Calculated properties

ωB97X-D3(BJ) predicts that IrCl(CO)3 + HI → IrI(CO)3 + HCl (gas-phase protonolysis) has an Ir–Cl bond distance (reacting bond, first reactant) of 2.33 Å, an Ir-Cl Mayer BO (reacting bond, reactant 1) of 0.75, a Hirshfeld charge q_Ir in reactant 1 of 0.00 e, a reacting H-I bond distance in reactant 2 of 1.61 Å and a Mayer bond order of the reacting H-I bond in the second reactant of 0.99.

r2SCAN-D4/SMD//B3LYP-D4 predicts that the aqueous cleavage of the Si-C bond of Si(OH)F2-CH2SiH3 (a cluster model of SiC or SiCO) by OH⁻ with N(CH3)4⁺ (3 further explicit waters, etchant at 1 mol/L, its parts already together, associative path) (remark: this method missed its lab check) has a ΔG‡ at 25 °C (maximum rise in G from the reactants or any prior minimum) of 118.4 kJ mol⁻¹ and a lg(k/s⁻¹) per bond from Eyring theory at 25 °C and c(preassociated etchant) = 1 mol/L of -7.9.

r2SCAN-D4/SMD//B3LYP-D4 gives the aqueous cleavage of the Si-O bond of SiF-O at a bridgehead of the cage Si(OSiH2O)3SiH (a cluster model of SiO2) by HF (3 further explicit waters, etchant at 1 mol/L, associative path) (remark: this method missed its lab check; the change with temperature is unreliable) a log₁₀(k_TST/s⁻¹) per bond (80 °C, [etchant] = 1 M) of 3.5.

rev-vdW-DF2 gives CF adsorbed on O-precovered Ru(0001) with 3.9 O atoms per nm² (1.02 nm² cell) (remark: this method missed its lab check on clean surfaces) a ΔE_form with CH4, HF and H2 gases as the energy reference of 1.63 eV and a shift in adsorption energy vs. the clean surface (positive if weaker) of 0.59 eV.

DD-PBE0 on HSE06 geometries gives Hf_Al–Ca_Al in α-Al2O3 (charge +1, spin 1/2, about C1 symmetry) a total spin population on the Al atoms of -0.02 electrons, a total spin population on the Ca atoms of 0.01 electrons, a total spin population on the Hf atoms of 0.00 electrons and a total spin population on the O atoms of 1.00 electrons.

rev-vdW-DF2 predicts that the H_Ni substitutional defect in the first atomic layer of the Ni-terminated δ-Ni2Si(100) surface (axes b < a < c, H sits at the side of the vacancy, whose formation is included) has a signed vertical distance of H above the clean slab's top atoms of 0.39 Å, a H displacement from the ideal lattice site of 2.36 Å, a distance from the hydrogen atom to its nearest nickel neighbor of 1.63 Å, a QTAIM charge of H of -0.19 e and a maximum atomic displacement d_max in the host of 0.38 Å.

optB88-vdW//rev-vdW-DF2 predicts that the dissociation of adsorbed CH3CH2CH3 into adsorbed CH3CH2CH2 and H on Rh(100) (remark: the same calculation in rev-vdW-DF2 missed its lab check) has an activation energy from the adsorbed reactant of 0.55 eV and an energy of the activated complex relative to the reactant in the gas phase of 0.04 eV.

HSE06 on r2SCAN+rVV10 geometries predicts that wurtzite AlN with Zn on 4.17% of the cation sites and Ge on 4.17% of the cation sites (stress-free, one quasi-random Al44Zn2Ge2N48 cell, lowest unconstrained path found for polarization reversal in 48 formula units) has a computed band-gap energy (at the transition state) of 4.73 eV.

harmonic transition-state theory on optB88-vdW//rev-vdW-DF2 predicts that the reaction Ir(MeCp)(cod)* → Ir(MeCp)* + cod* on Ir(211) precovered with 5.5 H per nm² (1.82 nm² cell, cod: 1,5-cyclooctadiene) (remark: the same calculation in rev-vdW-DF2 missed its lab check on clean surfaces' barriers; an adsorbate's ring lies on the surface, and has nearly left its metal; the barrier may be far too high, as the path may not begin at the reactant's lowest pose; a lower path may have been missed; may be too fast, as any rise to the separated fragments isn't counted) has a log10 of the forward rate constant in s⁻¹ at 200 °C of 3.3, a log10 of the forward rate constant in s⁻¹ at 300 °C of 5.0 and a log10 of the forward rate constant in s⁻¹ at 400 °C of 6.1.

r2SCAN on HSE06 geometries predicts that Al on Zn's site next to Cu on Zn's site in wurtzite ZnO in P63mc (charge +1, spin 1/2, about Cs symmetry, nucleus: O with 1 Al at 1.77 Å, 2 Zn at 2.01 to 2.02 Å and 1 Cu at 2.18 Å, 2.18 Å from the atom with the most spin) (remark: in a test radical the isotropic part was over 25% off the all-electron value) has an isotropic hyperfine parameter a for ¹⁷O of 0.84 MHz and a ¹⁷O dipolar hyperfine coupling T (A∥ = a_iso + 2T) of -2.07 MHz.

HSE gives a Si vacancy near the interface between SiO2 and relaxed Si0.5Ge0.5(001) (0.8 Å into the Si0.5Ge0.5 from interface 2, at a site bonded to 1 Ge + 2 O + 1 Si) (remark: one site in one model; the defect moves or rebonds away from this site; this method missed its lab check) an isotropic Si-29 hyperfine coupling constant of the atom with the largest spin density, charge state -1 of -434.6 MHz.

r2SCAN-D4//ωB97X-D3(BJ) gives the gas-phase protolysis MoCp2Cl2 + CH3OH → Mo(CH3O)CpCl2 + CpH (remark: the same calculation in ωB97M-V missed its lab check on activation energies) an enthalpy of activation at 298 K (triplet pathway, from separated reactants) of 58.7 kJ mol⁻¹.

r2SCAN+rVV10 gives the reaction AsH3(g) → AsH2* + H* (dissociative adsorption; AsH2 goes to the In atom and H to the P atom) at two top atoms that face each other across a trough (bare In and bare P) on clean (110) InP (1.47 nm² cell) (remark: charges from the smooth valence density) a total atomic charge from Bader analysis of the atoms that came from the gas, at the TS of -0.08 e and a total atomic charge from Bader analysis of the atoms that came from the gas, products adsorbed of -0.70 e.

r2SCAN+rVV10 with HSE06 band edges predicts that interstitial Ni in zinc-blende InAs in F-43m (remark: a lower state may be missing; a further charge may be stable; this method missed its lab check) has a maximum stable charge state of 1 e and a lowest stable charge state of 0.00 e.

ωB97M-V/SMD//B3LYP-D4 predicts that the aqueous oxidation of the Si-H bond of Si(GeH3)3-H (a cluster model of SiGe) by H2SO5 (3 further explicit waters, etchant at 1 mol/L, its parts already together, one-step oxidation) (remark: this method missed its lab check; the change with temperature is unreliable; B3LYP-D4 and ωB97M-V disagree, so the saddle may be misplaced; probably too high, as this functional overestimates saddles with a long O-O bond) has a ΔG‡ at 80 °C (maximum rise in G from the reactants or any prior minimum) of 146.1 kJ mol⁻¹, a lg(k/s⁻¹) per bond from Eyring theory at 80 °C and c(preassociated etchant) = 1 mol/L of -8.7, a ΔG‡ at 130 °C (maximum rise in G from the reactants or any prior minimum) of 155.4 kJ mol⁻¹ and a lg(k/s⁻¹) per bond from Eyring theory at 130 °C and c(preassociated etchant) = 1 mol/L of -7.2.

TASK predicts that V_In near the interface of coherently strained In0.5Ga0.5As on InP(001) (6.7 Å into the InP from interface 1, at a site bonded to 4 P) (remark: one site in one model; a metastable level in HSE06; the defect moves or rebonds away from this site; the same calculation in HSE06 missed its lab check) has an Et − Ev (+1/0), In0.5Ga0.5As of 0.69 eV.

HSE predicts that In-for-P substitution near the interface of Al2O3 with In-terminated InP(001) (7.8 Å into the InP from interface 2, the lower cation-terminated (001) face of InP against Al2O3, at a site bonded to 4 In) (remark: one site in one model; includes a wider rearrangement of the stack; its depth differs with its charge; this method missed its lab check) has an effective correlation energy U_eff at charge state +3 of -0.18 eV.

r2SCAN+rVV10 gives the S_O substitutional defect near the interface of amorphous SiO2 on 1L MoS2 (7.0 Å into the amorphous SiO2 from interface 2, at a site bonded to 2 Si, Fermi level at the VBM of monolayer MoS2, against orthorhombic S8 and O2 molecules) (remark: one site in one model; not checked against measurements) an E_f (q = 0) of 3.42 eV.

ωB97M-V/SMD//B3LYP-D4 gives the aqueous cleavage of the Si-Si bond of SiHF-Si on an edge of a ten-atom silicon cage capped with H, as on a (100) face (a cluster model of silicon), by HF2⁻ with NH4⁺ (3 further explicit waters, etchant at 1 mol/L, its parts already together, associative path) (remark: this method missed its lab check) a ΔG‡ at 25 °C (maximum rise in G from the reactants or any prior minimum) of 59.2 kJ mol⁻¹ and a lg(k/s⁻¹) per bond from Eyring theory at 25 °C and c(preassociated etchant) = 1 mol/L of 2.4.

r²SCAN predicts that Ca+Ge co-substituted rocksalt GaN (cation-site fractions: 4.17% Ca, 4.17% Ge) (stress-free, one quasi-random Ga44Ca2Ge2N48 cell) (remark: the same calculation in r2SCAN+rVV10 missed its lab check) has a ΔE relative to wurtzite of 866.5 meV per formula unit.

r²SCAN predicts that an In atom (bonded to 6 O; 3.96 Å from the defect) at an O vacancy (charge +2; the missing O was bonded to 4 In; nearest metals In at 2.4 Å, In at 2.5 Å, In at 2.5 Å, In at 2.7 Å and Zn at 3.5 Å) in amorphous indium zinc oxide with an atomic In:Zn ratio of 2:1 (remark: not checked against measurements; a learned potential made the glass; without the cell's charged background, about 0.2 eV higher per unit of positive charge; with the core hole its sign may differ) has an initial-state In 1s core-level shift (CLS) from the mean In binding energy in the defect-free film of -0.57 eV and an initial-state chemical shift of the In 1s XPS binding energy from the same atom's defect-free value of -0.26 eV.

harmonic transition-state theory on r2SCAN+rVV10//rev-vdW-DF2 predicts that the reaction CH3CH(CH3)OH* → CH3C(CH3)OH* + H* on Mo(110) precovered with 2.3 (Cp) per nm² (1.75 nm² cell) (remark: the same calculation in rev-vdW-DF2 missed its lab check on clean surfaces' barriers; may be too fast, as any rise to the separated fragments isn't counted) has a log10 of the forward rate constant in s⁻¹ at 200 °C of 3.3, a log10 of the forward rate constant in s⁻¹ at 300 °C of 4.9 and a log10 of the forward rate constant in s⁻¹ at 400 °C of 6.0.

r2SCAN+rVV10 predicts that a vacuum-separated Hf0.5Zr0.5O2 (001) slab containing 6 cation layers and constructed from the monoclinic structure (space group P21/c) (Hf and Zr in alternate planes, 2×1 cell, bare, doped with 1 Y for Hf and 1 interstitial H per 53 Å² cell, dopants in the outermost cation layer at the face with the lower vacuum level before doping) (remark: not checked against measurements) has a mean effective coordination number (ECoN) of Y of 4.8, an average nearest-neighbor bond length of Y of 2.205 Å, a mean Y Bader charge of 2.24 e, a shortest yttrium–hydrogen distance of 3.09 Å and an average change in bond vectors far from the dopants of 0.02 Å.

HSE gives a V_O defect in the vicinity of the interface between HfO2 and the Ga-terminated (001) surface of GaAs (0.1 Å into the GaAs from interface 1, the upper cation-terminated (001) face of GaAs against HfO2, total charge 0, reaction: the O vacancy + H2 → 2 H on its cations) (remark: one path at one site in one model; not checked against measurements) an activation barrier in the forward direction of 1.51 eV.

DD-PBE0 on HSE06 geometries gives Mg_Hf–F_O in HfZrO4 in Pc (polar orthorhombic phase, Hf and Zr in alternate (001) planes, charge 0, spin 1/2, on the O site with 1 Hf and 2 Zr at a mean 2.11 Å, about C1 symmetry, nucleus: Zr with 7 O at 2.01 to 2.27 Å, 2.27 Å from the atom with the most spin) (remark: this charge is never the stable one; the isotropic part lacks core polarization) a b(⁹¹Zr) (axial hf coupling, A∥ = a + 2b) of 0.27 MHz.

r2SCAN on HSE06 geometries predicts that N_B in c-BN (charge -1, spin 1/2, about Cs symmetry, nucleus: N with 4 B at 1.54 to 1.57 Å, 2.38 Å from the atom with the most spin, mean of 2 alike) (remark: in a test radical the isotropic part was over 25% off the all-electron value) has an isotropic hyperfine parameter A_iso of ¹⁴N of 8.56 MHz and an axial part b of the ¹⁴N hyperfine interaction (A∥ = a_iso + 2b) of 1.12 MHz.

r2SCAN molecular dynamics gives the recoil ejection of Sn from the surface of clean rutile SnO2(110) surface (kick along the outward normal to the Sn atom, which has 5 Sn-O bonds to the surface and lies 1.59 Å below the highest atom, 1.29 nm² cell at 0 K, one trajectory after a recoil of 16.08 eV) a restoring force on Sn at 89.61 fs of 3.01 eV/Å, a restoring force on Sn at 110.61 fs of 1.44 eV/Å and a restoring force on Sn at 134.61 fs of 0.83 eV/Å.

harmonic transition-state theory on RPBE//rev-vdW-DF2 predicts that Al(CH3O)I2* → Al(CH3O)I* + I* on the Al-terminated D0₂₃ ZrAl3(110) surface has a log10 of the forward rate constant in s⁻¹ at 200 °C of 11.9, a log10 of the forward rate constant in s⁻¹ at 300 °C of 12.0, a log10 of the forward rate constant in s⁻¹ at 400 °C of 12.0, a log10 of the reverse reaction rate per site in s⁻¹ at unit coverages and 300 °C of 10.6 and a log10 γ at 300 °C, γ = reaction probability per gas-surface collision of 0.0.

PBEsol (partly with r2SCAN force constants) + T-matrix and Boltzmann transport gives W_i in cubic BAs (neutral, 1e20 defects/cm³, 300 K, relaxation-time approximation) (remark: the same calculation in r2SCAN missed its lab check; from a small supercell, whose images affect the defect strongly; the force constants are rough) a 50% accumulation frequency of the lattice thermal conductivity of 1.1 THz and a phonon MFP at 50% thermal conductivity accumulation of 1500 nm.

r2SCAN molecular dynamics gives the O primary knock-on atom (PKA) in InGaZnO4 (layered, Ga/Zn-ordered structure, axes b < a < c, bonded to 3 In and 1 Zn, 182-atom cell at 0 K, kicked along [-0.12 -1 0.98], 48° from pointing at a bonded neighbour, on a line that passes 0.6 Å from the Ga atom 4.5 Å ahead) (remark: may be off, as a trajectory didn't conserve energy well) a maximum PKA displacement at a recoil energy of 15.7 eV of 3.82 Å.

HSE predicts that a Ga atom (bonded to 3 N at 1.87 to 1.89 Å and 1 H at 1.95 Å; bonded to the added H; 3.4 Å into the GaN from the interface at the N face (000-1) of GaN) at interstitial H (charge +1; 5.4 Å into the GaN from the interface at the N face (000-1) of GaN) in a stack of Al2SiO5 on GaN(0001) (remark: one small model of the interface) has a net charge on Ga from ground-state IAO population analysis of 0.86 e.

LC-ωPBE-D3(BJ)/SMD//B3LYP-D4 with no outer waters predicts that the aqueous conversion of [Co(C2H3N3)2(H2O)4]³⁺ (octahedral, singlet, ligand bound by 2 ring N, protonated at ring N ×2) to [Co(C2H3N3)(C2H4N3)(OH)(H2O)3]³⁺ (octahedral, quintet, ligand bound by 2 ring N, protonated at ring N ×3) (balanced by liquid water; ligand, in any protonation state: 1,2,4-triazole) (remark: not checked against measurements) has a standard Gibbs energy change at 25 °C of 67.5 kJ mol⁻¹.